Computed values

## TiNb2Ru3(11-20) slab in P-3m1, trigonal, 4.4 Å thick
hybrid DFT (HSE06) results
work function Φ: 4.41 eV

## MgRuNiAl(110) slab in F-43m, cubic, 4.2 Å thick
DFT (r2SCAN) results
work function Φ: 3.98 eV

## Ta2CN(11-20) slab in P-6m2, hexagonal, 7.4 Å thick
MS1 results
work function Φ: 4.34 eV

## HfPdCuIn(110) slab in F-43m, cubic, 6.8 Å thick
DFT (r2SCAN) results
work function Φ: 4.32 eV

## BaPd4B(001) slab in Pnma, orthorhombic, 17.9 Å thick
v2-sregTM results
work function Φ: 2.98 eV

## Sr2Ca2Mg(100) slab in I4/mmm, tetragonal, 8.3 Å thick
hybrid DFT (HSE06) results
work function Φ: 2.69 eV

## SrAu4ZnIn(100) slab in I-4m2, tetragonal, 7.1 Å thick
DFT (LDA) results
work function Φ: 4.52 eV

## CoAg(11-20) slab in P3m1, trigonal, 6.7 Å thick
hybrid DFT (HSE06) results
remark: doubtful: the cells may be in different spin or electronic states, so their differences needn't come from the stated change
work function Φ: 3.98 eV

## HfNbSn(001) slab in I4/mmm, tetragonal, 7.6 Å thick
DFT (r2SCAN) results
work function Φ: 3.87 eV

## LaCuNiGe2(100) slab in P4/nmm, tetragonal, 4.2 Å thick
DFT (r2SCAN) results
work function Φ: 2.95 eV

## Sr4Au2N(100) slab in I4/mmm, tetragonal, 7.6 Å thick
DFT (r2SCAN) results
work function Φ: 2.53 eV

## BaPtZn3 in Cmc21, (010) surface, 6.0 Å film
vdW-DF-C09 results
work function Φ: 1.50 eV

## MgVN2(11-20) slab in R-3m, rhombohedral, 8.7 Å thick
DFT-PBEsol results
work function Φ: 3.52 eV

## Ta4WSe10, sheet
r2SCAN+SOC results
work function Φ: 5.41 eV

## Ba2LaAg6 in P6/mmm, (10-10) surface, 14.4 Å film
AM05 results
work function Φ: 2.18 eV

## NbTi2Te6 in C2/m, sheet, 2 layers
rev-vdW-DF2 results
work function Φ: 4.91 eV

## MgZnIn(11-20) slab in P-6m2, hexagonal, 13.9 Å thick
rVV10 results
work function Φ: 4.19 eV

## WMo2O8, neutral Mo vacancy in a sheet, 33-atom cell
DFT (r2SCAN) results
remark: doubtful: a missing or small moment may come from starting with too little spin, or none
work function Φ: 6.14 eV

## UAs in Fm-3m, (001) surface, 8.5 Å film
DFT-PBEsol results
work function Φ: 3.50 eV

## MgIrZn2 in I4/mmm, (100) surface, 5.7 Å film
DFT (LDA) results
work function Φ: 4.18 eV

## BaPdZn2(001) slab in Cmcm, orthorhombic, 7.6 Å thick
DFT (LDA) results
work function Φ: 3.68 eV

## Ti2SiAsTe2, sheet
vdW-DF-cx results
work function Φ: 4.83 eV

## Ta5VMo4(110) slab in P4/mmm, tetragonal, 9.0 Å thick
WC results
work function Φ: 4.41 eV

## Pt3CuAl2(110) slab in P4/mmm, tetragonal, 4.0 Å thick
r2SCAN+SOC results
work function Φ: 4.89 eV

## iron metagermanate clinopyroxene(001) slab, 7.5 Å thick
r2SCAN+rVV10 results
remark: doubtful: the run may have ended in a false, metastable or unconverged electronic or spin state
work function Φ: 4.65 eV

## RhAg2Zn5(100) slab in I4/mmm, tetragonal, 3.9 Å thick
hybrid DFT (HSE06) results
work function Φ: 3.92 eV

## Ti5Ge(100) slab in Cmmm, orthorhombic, 7.8 Å thick
HISS results
work function Φ: 3.81 eV

## Co5Ga4Ge in P4/mmm, (101) surface, 11.1 Å film
DFT (r2SCAN) results
remark: doubtful
work function Φ: 4.25 eV

## PdAu2Sn6, (100) film, ≈10-Å-thick layer, indices in the ordered crystal's lattice basis
DFT (r2SCAN) results
work function Φ: 4.47 eV

## Cu3Sn(11-20) slab in P63/mmc, hexagonal, 5.5 Å thick
DFT-PBEsol results
remark: doubtful
work function Φ: 4.34 eV

## YNi4Sb2 in P42/mnm, (100) surface, 3.7 Å film
DFT (r2SCAN) results
work function Φ: 4.45 eV

## Zr2AlC(11-20) slab in R-3m, rhombohedral, 8.2 Å thick
hybrid DFT (HSE06) results
work function Φ: 2.96 eV